According to r2SCAN+rVV10, trigonal Cd2Sb4SiBr8 (No. 156) has a ρ_calc of 4.61 g/cm^3, an energy relative to the most stable decomposition products of 34 meV per atom and an E_coh per atom of 2.72 eV atom⁻¹.

According to DFT-r2SCAN, a neutral oxygen monovacancy in cubic Co2Ag2O7 (No. 227) has a total magnetic moment change ΔM upon vacancy formation of 2.68 μ_B.

According to the Bethe-Salpeter equation (on r2SCAN's bands), orthorhombic HfCs2I4Br2 (No. 44) (gap: G0W0) has a Bethe-Salpeter binding energy E_b of the first singlet exciton of 0.912 eV, an energy of the first bright exciton relative to the lowest singlet exciton of 82 meV, a splitting between the lowest singlet and the first non-dark singlet of 0.000 meV, a total oscillator strength f_tot of the first bright exciton of 0.16 per nm³, a f_osc (first bright exciton, optimal polarization) of 0.5 per nm³ and a ΔE_ST of 158.6 meV.

According to r2SCAN+rVV10, the (001) surface of YO(NO3) (C2/m) (remark: the crystal distorts in a learned potential) has an ionisation energy I at the semilocal level of 8.70 eV and an EA (semi-local DFT) of 4.89 eV.

According to GW (G0W0 from r2SCAN), monoclinic barium thiosilicate (No. 11) has a theoretical E_gap of 4.90 eV.

At the r2SCAN+rVV10 level, triclinic CrBi30GdSe40S8 (No. 1) (remark: the magnetic order is undecided) shows a largest atomic magnetic moment of 6.99 μ_B, a net magnetization of 0.05 T and an energy advantage of parallel spin alignment over the best alternative arrangement of 0.0 meV per magnetic atom.

At the GW (G0W0 from r2SCAN) level, orthorhombic Cd3Cs2Te4 (No. 72) (start: r²SCAN) shows a theoretical E_gap of 2.97 eV. Experiment gives it a band gap of 2.45 eV (single crystal, direct, undoped).

At the r2SCAN+rVV10 level, monoclinic Ba3SiO (No. 15) shows a ρ_calc of 4.17 g/cm^3, an energy relative to the most stable decomposition products of 160 meV per atom and an E_coh per atom of 4.16 eV atom⁻¹.

At the DFT-r2SCAN level, orthorhombic BiPbYLa (No. 63) shows a theoretical E_gap of 0.00 eV.

At the DFT-r2SCAN level, the (121) surface of ErScS3 (Pnma) (remark: 4f levels left out) shows an ionization potential of 6.18 eV.

According to DFT-HSE06, orthorhombic nickel dioxide (No. 58) has a theoretical smallest direct gap of 0.61 eV.

According to DFT-r2SCAN, the (1 0 2) orthorhombic TaTi2ScZn2O10 surface (No. 57) has an ionization potential of 6.85 eV.